Calculated properties

| compound | symmetry | system | method | remark | result |
|---|---|---|---|---|---|
| In$_2$Bi$_2$S$_5$O | P1 | - | r2SCAN+D3(BJ) | - | relative permittivity ε$_r$ (electronic contribution, averaged over directions) 8.897; static refractive index n(0) averaged over directions 2.983 |
| Cs$_2$TeBr$_4$I$_2$ | I4/mmm | - | r2SCAN meta-GGA | - | relative permittivity ε$_r$ (electronic contribution, averaged over directions) 4.082; static refractive index n(0) averaged over directions 2.020 |
| HfTi2GeC4 | P3m1 | - | DFT (PBEsol) | doubtful | relative permittivity ε$_r$ (electronic contribution, averaged over directions) 18.68; lattice thermal conductivity (κ$_{xx}$ + κ$_{yy}$ + κ$_{zz}$)/3 at 300 K 29.62 W/m-K; in-plane (⊥ c) lattice thermal conductivity at 300 K 39.63 W/m-K; c-axis component of the lattice thermal conductivity tensor at 300 K 9.595 W/m-K; lattice thermal conductivity (κ$_{xx}$ + κ$_{yy}$ + κ$_{zz}$)/3 at 300 K with one isotope per element 32.97 W/m-K; static refractive index n(0) averaged over directions 4.322 |
| BaHfP2O8 | C2/m | - | GAM | - | relative permittivity ε$_r$ (electronic contribution, averaged over directions) 2.939; static refractive index n(0) averaged over directions 1.714 |
| GaAl$_2$PO$_7$ | Cm | - | r2SCAN+D4 | - | relative permittivity ε$_r$ (electronic contribution, averaged over directions) 2.910; static refractive index n(0) averaged over directions 1.706 |
| HfZrSn2O8 | Immm | - | DFT-LDA | - | relative permittivity ε$_r$ (electronic contribution, averaged over directions) 4.534; static refractive index n(0) averaged over directions 2.129 |
| Sr$_2$Ca$_2$Mg$_2$P$_2$BiSb | Cm | - | DFT (PBEsol) | doubtful | relative permittivity ε$_r$ (electronic contribution, averaged over directions) 9.981; static refractive index n(0) averaged over directions 3.159 |
| Mg4PAsI2 | P2/m | - | N12 | doubtful | relative permittivity ε$_r$ (electronic contribution, averaged over directions) 8.194; static refractive index n(0) averaged over directions 2.862 |
| ordered Ga$_2$Te$_{0.5}$S$_{1.5}$Se | Cm | - | DFT (PBEsol) | - | relative permittivity ε$_r$ (electronic contribution, averaged over directions) 6.219; static refractive index n(0) averaged over directions 2.494 |
| Fr2AgBiBr2Cl4 | I4/mmm | - | DFT (PBEsol) | - | relative permittivity ε$_r$ (electronic contribution, averaged over directions) 4.867; static refractive index n(0) averaged over directions 2.206 |
| Ca$_2$RbO$_6$I | R-3 | - | r2SCAN+D4 | - | relative permittivity ε$_r$ (electronic contribution, averaged over directions) 3.006; static refractive index n(0) averaged over directions 1.734; birefringence (n$_e$ − n$_o$) 0.039 |
| alpha-V$_2$Zn$_2$O$_7$ | - | +2% biaxial strain parallel to (001) | r2SCAN+D3(BJ)-ATM | - | relative permittivity ε$_r$ (electronic contribution, averaged over directions) 4.069; static refractive index n(0) averaged over directions 2.017 |